First-principles data

Within DFT (PBE), Hf₄TiSnSiGeO₁₆ [Pmmm] (remark: doubtful: the cell and its end members may not have kept one structure) is found to have a ΔH_mix relative to Hf₄Sn₂SiGeO₁₆ (Pmmm) and Hf₄Ti₂SiGeO₁₆ (Pmmm) of 6.228 meV atom⁻¹.